Calculated properties

When interstitial H in amorphous InGaZnO4 (168-atom sample no. 5, Fermi level at the conduction band minimum, against ½H2) is calculated with HISS (remark: a learned potential made the glass; the activation energy is too high, to judge by measurements; the highest saddle's energy is only estimated), the formation energy of the most stable site plus percolation barrier for migration, charge +1 is 0.79 eV.